* monoclinic Zn2VO3(IO4) (Pc): r²SCAN, Reuss's bound at 300 K Reuss bulk modulus K_R at room temperature (r2SCAN) 72.5 GPa
* rhombohedral PbSnF4 (lead tin fluoride) (R-3m): r²SCAN+rVV10 total magnetic moment per atom 0.0 μB per atom
* orthorhombic yttrium copper germanide Y3Cu4Ge4 (Immm): PBEsol ΔH_f -0.7 eV/atom
* rhombohedral calcium palladium telluride Ca2PdTe (R-3m): r²SCAN+rVV10 wavenumber of the softest optical phonon 80 cm^-1, frequency of the highest optical mode at the Γ point (LO–TO splitting included) 229 cm^-1
* TlSb (Pm-3m): r²SCAN+rVV10 ΔH_f 0.2 eV/atom
* Mo4C2H (Fd-3m): r2SCAN theoretical energy gap 0.0 eV
* trigonal AlGeSbTe (P3m1), temperature: 300, bands: hse06, carriers: holes, doping: 19: perturbation theory (r²SCAN) electronic dielectric constant supplied to AMSET 9.0
* cubic scandium tin nitride Sc3SnN (Pm-3m): r2SCAN V/N 18 Å³ per atom